Task: estimate the r2SCAN result for tetragonal Al4Ga2P3Sb3 [P-4m2, No. 115].
Answer: electron effective mass 0.18 m_0

Q: What does PET-OMAD-S (machine-learned potential) give for triclinic Pd3ZrTe2Se6 [P1, No. 1]?
A: The V/N is 21.7 Å^3/atom.